Calculated properties

[r2SCAN+SOC] MoTa3(100) surface (I4/mmm), thickness t = 9.2 Å: surface energy = 2.66 J/m2
[hybrid DFT (HSE06)] Al6Cu3Ir, (11-20)-oriented film, ca. 8 Å thick, outermost aluminum exchanged for cobalt (remark: doubtful): work function = 4.36 eV
[MACE-MPA-0 (machine-learned potential)] SnIn2Ni6Sb (P-6m2), neutral missing nickel atom (v_Ni) (next to 3 In, 5 Ni and 3 Sn), pure-element reservoirs, 30-atom supercell: formation energy = 0.59 eV
[SevenNet-l3i5 (machine-learned potential)] ScSbSeTe2 (C2/m), neutral tellurium-on-selenium antisite (Te_Se) (next to 6 Sb), pure-element reservoirs, 30-atom supercell (remark: doubtful: it includes the strain energy of another functional's geometry): formation energy = 0.50 eV